formula, space group, theory, average H₂ desorption energy for complete release (RPA) [eV per molecule]
LiFeAlH₆, P312, the RPA on a reaction (on r2SCAN's orbitals), 0.26